Simulation summary

Formula; Case; Theory; Remark; Reacting Zr-N distance at the transition state [Å]; Reacting Cl-Hf distance at the transition state [Å]; Reacting Zr-Cl distance at the transition state [Å]; Reacting N-Hf distance at the transition state [Å]
amorphous HfO2 with 6.7 OH/nm²; "reaction [C6H6N]* + ZrCl4 → Cl* + [C6H6N]ZrCl3 at a full inhibitor layer of aniline (bound by aniline + OH* → C6H6N* + H2O; 4.2 per nm²), supercell area of 1.19 nm²"; r²SCAN+rVV10; one patch of a glass that a learned potential made; 3.16; 2.78; 2.50; 2.31